Simulation summary

Within rVV10, a 2D sheet of CrAlSe3 (space group P2_1/m) (2-layer-thick film) is found to have an E_vac − E_CBM of 4.82 eV.
Within HSE06, a MgCd3Se3Te(11-20) slab (space group P3m1) (6.5 Å thin film) is found to have an E_vac − E_CBM of 3.54 eV.
Within HSE06, a MgZn2Te3(110) slab (space group C222_1) (11.8 Å thin film) is found to have an average nearest-neighbour interatomic distance of 2.644 Å, a slab thickness d between the centres of the outermost atoms of 10.98 Å and a min. internuclear distance of 2.540 Å.
Within PBEsol, Cu2MnSiS4 (space group I-42m) is found to have a bulk modulus B of 88 GPa.
Within r²SCAN, Ni substituting for Fe in FeRh4Si2 (space group R-3m) (sublattice concentration 1/4) is found to have an average DOS within approximately ±0.4 eV of the Fermi level of 0.373 states/eV per atom, a spin polarization near EF of -16.30 %, a net spin magnetization integrated over the cell of 14.25 μ_B and a maximum local spin moment of 3.331 μ_B.
Within HSE06, Rh6NiPt (space group Cmmm) is found to have an average DOS within approximately ±0.4 eV of the Fermi level of 0.747 states/eV per atom, a spin polarization near EF of 5.51 % and a maximum local spin moment of 1.433 μ_B.
an YMoN3(110) slab (space group Pmc2_1) (12.1 Å thin film) was studied in HSE12s, where its E_vac − E_CBM equals 4.41 eV.
Within SCAN, Cl substituting for Se (next to 1 Sn and 2 W) in a sheet of W2SnS4Se2 (16.7% Cl doping) (remark: doubtful) is found to have a work function φ of 5.07 eV.
A (110)-oriented film of Zr3Te (thickness of about 10 Å, with substitution of the outermost Te by Se) was studied in HSE06, where its average DOS within approximately ±0.2 eV of the Fermi level equals 0.701 states/eV per atom.
Within r2SCAN+SOC, a neutral Pd vacancy defect (next to 12 Pd) in RhPd4 (space group R-3m) (calculated in a cell of 35 atoms) is found to have an average DOS within approximately ±0.4 eV of the Fermi level of 1.609 states/eV per atom.
A neutral N vacancy defect (next to 1 Cr, 4 Mo and 1 Nb) in NbMoCr2N2 (space group P4mm) (supercell size: 24 atoms, reference: pure elements) was studied in LAK (remark: doubtful: it includes the strain energy of another functional's geometry), where its defect formation energy equals 0.83 eV.
Within PBEsol, a PuGe3(111) slab (space group Pm-3m) (7.2 Å thin film) (remark: not the ground state) is found to have an average DOS within approximately ±0.2 eV of the Fermi level of 1.875 states/eV per atom, a spin polarization near EF of 74.21 % and a maximum local spin moment of 4.759 μ_B.